First-principles data

| Formula | Space group | System | Theory | Shortest Co–P separation, defect charge -2 [Å] | Cobalt displacement from the lattice site in the -2 charge state [Å] |
|---|---|---|---|---|---|
| tetragonal ordered In$_{0.5}$Al$_{0.5}$P | P$\bar{4}$m2, #115 | Co incorporated on the In sublattice (Co$_{\mathrm{In}}$) | r2SCAN meta-GGA | 2.30 | 0.12 |